Calculated properties

[PBEsol+DMFT] NiSb₂Se₆ [C2/m]: calculated band gap = 0.00 eV